When Ni on an Al site at the Σ9 (221)[1$\bar{1}$0] symmetric tilt grain boundary of CsCl-structured RuAl (areal solute density 1/0.80 nm⁻²) is calculated with GGA-PBEsol (remark: not checked against measurements), the segregation energy at the most stable site, relative to a substitutional site in bulk RuAl (negative = favorable segregation) is -0.27 eV.

We ran harmonic transition-state theory on RPBE//rev-vdW-DF2 on dissociation of adsorbed RuF5 into RuF4* and F* on the Ru/Si-terminated (110) surface of CsCl-type RuSi at a H precoverage of 10.3 nm⁻² (0.97 nm² cell) (remark: the barrier may be far too high, as the path may not begin at the reactant's lowest pose; the layer rearranges into a higher form than its reference, and a lower one may exist; the barrier may be far too high, as the top wasn't joined to the reactant; no saddle, as the path falls straight to the products; may be too fast, as any rise to the separated fragments isn't counted) and found that its log10 of the unblocked reaction probability per gas-surface encounter at 300 °C (no blocking by the layer) is 0.0.

When C on Al's site next to La on Al's site in α-Al2O3 (space group R-3c) (charge -1, C1 symmetry, atom: the defect's C, with 2 O as neighbours) is calculated with r²SCAN, the bond angle θ(O-C-O) is 109 degrees.

When the bimolecular gas-phase insertion step SiF$_2$ + VCl$_4$ → V(SiClF$_2$)Cl$_3$ is calculated with PW6B95-D3(BJ)//ωB97X-D3(BJ) (remark: the same calculation in ωB97M-V missed its lab check on activation energies), the enthalpy barrier at 298 K with respect to the free reactants on the doublet potential energy surface is -7.3 kJ/mol.

When the removal of one surface atom as ZrCl4(g) on rearranged form of bare monoclinic ZrO2(001), after replacing 2.8 O per nm² by 2 Cl each (1.07 nm² cell) is calculated with HSE06//r2SCAN+rVV10 (remark: not checked against measurements; a rebuilt layer, which a real surface needn't reach; an upper bound), the removal energy of the most easily removed site found, with surface species providing any ligands is 3.23 eV.

We ran HSE on a Ga dangling bond (backed by three N) with Si in place of the Ga near the interface of SiO2 on GaN(1-100) (z = 0.6 Å into GaN, with z = 0 at interface 1) (remark: one site in one model; shallow levels aren't counted) and found that its preferred charge state in the p-type limit (Fermi level at the GaN VBM) is 2 e and its q (E$_F$ at GaN CBM) is 0.00 e.

When the aqueous cleavage of the Ti-O bond of Ti(OH)3-OSi(OH)3 (a cluster model of a silicate of Ti) by H2O2 (keeping its O-O bond) (3 further explicit waters, etchant at 1 mol/L, a path on which the metal first binds the new group) is calculated with LC-ωPBE-D3(BJ)/SMD//B3LYP-D4 (remark: this method missed its lab check; includes the metal's uptake of water; the metal may hold too few waters; forms with a further bridge, which can be much lower, were left out), the Gibbs free energy at 25 °C of the 3rd intermediate (bond uncleaved, newly coordinated non-aqua ligand on the metal) minus that of the isolated reactants is -32.8 kJ/mol, the Gibbs free energy of the fourth transition state (H transfer) relative to the separated reactants at 25 °C is 4.3 kJ/mol, the free energy of intermediate INT4 relative to the separated reactants, unbroken bond and a new non-water ligand bound to the metal, 25 °C is -6.9 kJ/mol, the Gibbs free energy of the fifth transition state (Ti–O bond cleavage) relative to the separated reactants at 25 °C is 5.5 kJ/mol and the G(product complex) − G(separated reactants) at 25 °C is -7.3 kJ/mol.

We ran CCSD(T)//ωB97X-D3(BJ) on the gas-phase dissociative ionization e⁻ + SbH(tBu)2 → Sb(tBu)2 + H⁺ + 2 e⁻ (remark: not checked against measurements) and found that its thermodynamic threshold energy at 0 K is 16.43 eV.